DFT results

compound, symmetry, system, theory, result
Y2RePt3Si4, P-4m2, -, r²SCAN+SOC, average DOS within approximately ±0.2 eV of the Fermi level 0.349 states/eV per atom
tetragonal MgFeRh4Al2, P4/mmm, -, HSE06, calculated bandgap energy 0.00 eV
1T-NbSe2, P-3m1, -, mBEEF, average DOS within approximately ±0.2 eV of the Fermi level 0.597 states/eV per atom; Fermi-surface average of v_F 4.554 10⁵ m/s
Ti3MoAl2, Cmmm, on the lattice of Ti3MoGa2, r2SCAN, average nearest-neighbour interatomic distance 2.701 Å; ⟨d⟩ from the Al site to its 14 NNs 2.922 Å
monoclinic Co2AgCu, Cm, -, r2SCAN, net magnetic moment μ 0.92 μB/atom
tetragonal CoPtAs, P4/nmm, keeping the CoNiAs lattice, HSE06, average DOS within approximately ±0.2 eV of the Fermi level 0.207 states/eV per atom
monoclinic MoAu3Ni, C2/c, -, r2SCAN, a 4.865 Å; b-axis lattice constant 13.84 Å; cell parameter along the c axis 4.862 Å; ρ 15.73 g/cm3; average nearest-neighbour interatomic distance 2.650 Å; cell angle beta (conventional cell) 105.9 degrees
monoclinic TiPtNi2Si4, Pm, -2% [001] uniaxial strain, r2SCAN, average DOS within approximately ±0.2 eV of the Fermi level 0.503 states/eV per atom; E_strained − E_unstrained 2.357 meV per atom; uniaxial stress σ (positive in tension) -2.655 GPa
tetragonal CrO, P4_2/mmc, -0.8% biaxial strain parallel to (001), HSE06, largest single-site spin moment (m_max) 3.407 Bohr magnetons
rhombohedral HgInPS, R3m, -, HSE06, calculated bandgap energy 0.91 eV
tetragonal C, I4/mmm, -, rVV10, average DOS within approximately ±0.2 eV of the Fermi level 0.421 states/eV per atom; Fermi-surface average of v_F 7.687 10⁵ m/s
orthorhombic AgFeSnSe4, Imma, -, PBEsol, a 7.347 Å; b-axis lattice constant 7.722 Å; cell parameter along the c axis 10.85 Å; ρ 6.458 g/cm3; average nearest-neighbour interatomic distance 2.463 Å; shortest Ag–neighbor distance in the first coordination shell 2.570 Å
monoclinic C18H8N4O2, C2/m, at 2 gigapascals, optB86b-vdW, hole effective mass (harmonic mean over directions) 1.753 m0
tetragonal Ru5InAl4, P4/mmm, -, r2SCAN, volume 13.9 Å³/atom
tetragonal CsFe2Bi2, I4/mmm, -, PBEsol, bulk elastic modulus 46 GPa
tetragonal Ti3Pd5, P4/mmm, at 10 gigapascals, r²SCAN+SOC, average DOS within approximately ±0.2 eV of the Fermi level 0.600 states/eV per atom